Calculated properties

Within r2SCAN, the (11-20) surface plane of rhombohedral Ni4RhGaAl4 in R3m (remark: on (11−20), nearest to Rh) is found to have a barrier to splitting gaseous H2 in r2SCAN of 0.1 eV. Within band alignment (HSE06, as a correction to r2SCAN), the (100) surface plane of neodymium indium oxide perovskite (against: InP) (remark: about 0.5 eV less on a face of like energy; 4f levels left out) is found to have a barrier for holes from InP by HSE06 of 1.21 eV and a limiting barrier from InP by HSE06 at the most stable face of 1.21 eV. cubic RuIrZn6 in Fm-3m was studied in r2SCAN, where its magnetic moment equals 0.00 μB/atom. monoclinic Ag4HgGe2S7 in Cc was studied in HSE06, where its calculated band gap equals 1.64 eV.